| Compound | System | Theory | Remark | Result |
|---|---|---|---|---|
| clean Ru(0001) | reaction MoOCl4 → MoCl4* + O*, 1.01 nm² cell, gas at 10 Pa | transition-state theory on r2SCAN+rVV10 | this method missed its lab check on sticking probabilities; a higher saddle may lie on the way; a lower path may exist; a lower, reacted state exists; with estimated vibrations | log10 of the net turnover frequency in s⁻¹ at 150 °C, neglecting competing reactions 4.2; log10 of the net turnover frequency in s⁻¹ at 250 °C, neglecting competing reactions 4.2; log10 of the net turnover frequency in s⁻¹ at 350 °C, neglecting competing reactions 4.1; log10 of the net turnover frequency in s⁻¹ at 450 °C, neglecting competing reactions 4.1 |
| pristine TiN(100) | reaction TiBr4 → TiBr3* + Br*, 1.16 nm² cell, gas at 10 Pa | transition-state theory on rev-vdW-DF2//r2SCAN+rVV10 | this method missed its lab check on sticking probabilities; its electronic state is in doubt | Arrhenius activation energy of the surface reaction starting from the adsorbed state at 250 °C 0.99 eV; log10 of the forward rate constant from the adsorbed state (s⁻¹) at 250 °C 3.8; common logarithm of the rate coefficient for the reverse process (per second) at 250 °C 11.4; log10 of the site-normalised forward rate (s⁻¹) at 250 °C, reverse step neglected 3.6 |
| Cu2O(100) with 5.6 bridging OH per nm² (a model of copper's native oxide) | reaction O-H* + hexyne → O-(hexyne·H)* (with one of the surface's O pulled off it and onto the C; hexyne = 3-hexyne), 1.43 nm² cell | HSE06-D3(BJ)//r2SCAN+rVV10 | not checked against measurements | energy change of reaction from isolated reactants to adsorbed products -1.50 eV |
| amorphous Al2O3 with 7.2 OH/nm² | MoO2Cl2 adsorbed on a full inhibitor layer of octylphosphonic acid (bound by OctPO3H2 → OctPO3H2*; 4.5 per nm²), less one molecule per cell,, 1.11 nm² cell | transition-state theory on HSE06-D3(BJ)//r2SCAN+rVV10 | not checked against measurements; one patch of a glass that a learned potential made; the reference layer relaxed to a lower form; the slab has a lower form; with estimated vibrations | activation energy for molecular desorption from the Arrhenius equation at 400 °C 0.82 eV; log10 k_des (k_des in s⁻¹) for desorption of the intact molecule at 250 °C 9.4; log10 k_des (k_des in s⁻¹) for desorption of the intact molecule at 400 °C 11.2; log10 k_des (k_des in s⁻¹) for desorption of the intact molecule at 550 °C 12.3 |
| amorphous SiO2 with 4.1 OH per nm² | reaction O-H* + Ru(tmm)(CO)3 → O-Ru(CO)3(tmm·H)* (Ru(tmm)(CO)3 = tricarbonyl(trimethylenemethane)ruthenium) at a full inhibitor layer of benzoic acid (bound by PhCOOH + OH* → C7H5O2* + H2O; 3.4 per nm²), 1.45 nm² cell, gas at 10 Pa | transition-state theory on ωB97M-V//r2SCAN+rVV10 | not checked against measurements; from a constrained structure, not a true saddle; one patch of a glass that a learned potential made; other bonds change too; the final products' energy is unknown; the slab has a lower form; with estimated vibrations | log10 of the net turnover frequency in s⁻¹ at 150 °C, neglecting competing reactions -29.6; log10 of the net turnover frequency in s⁻¹ at 250 °C, neglecting competing reactions -24.2; log10 of the net turnover frequency in s⁻¹ at 350 °C, neglecting competing reactions -20.6 |
| hydroxylated m-HfO2(-111) (2.3 terminal OH/nm², 2.3 bridging OH/nm²) | bis(ethylcyclopentadienyl)ruthenium adsorbed on a full inhibitor layer of (dimethylamino)trimethylsilane (bound by SiMe3(NMe2) + H* → SiC3H9* + C2H7N; 3.1 per nm²), less one molecule per cell,, 1.31 nm² cell | transition-state theory on r2SCAN+rVV10 | not checked against measurements; the reference layer relaxed to a lower form; with estimated vibrations | activation energy for molecular desorption from the Arrhenius equation at 250 °C 0.59 eV; log10 of the frequency factor for molecular desorption in s⁻¹ at 250 °C 18.2; log10 k_des (k_des in s⁻¹) for desorption of the intact molecule at 150 °C 11.2; log10 k_des (k_des in s⁻¹) for desorption of the intact molecule at 250 °C 12.5 |
| bare Cu(111) | bis(acetylacetonato)dicarbonylruthenium adsorbed on a full inhibitor layer of aniline (bound by aniline → C6H6N* + ½ H2; 5.4 per nm²), 1.48 nm² cell | rev-vdW-DF2//r2SCAN+rVV10 | not checked against measurements | energy change on adsorption of the intact molecule (negative if bound) -0.46 eV |
| clean W(110) | reaction HfCl4 → HfCl3* + Cl* at a full inhibitor layer of 1-octanethiol (bound by OctSH → C8H17S* + ½ H2; 6.1 per nm²), less one molecule per cell,, 1.48 nm² cell | r2SCAN+rVV10 | not checked against measurements; the inhibitors move aside, over an unknown barrier | energy change of reaction from isolated reactants to adsorbed products -0.49 eV |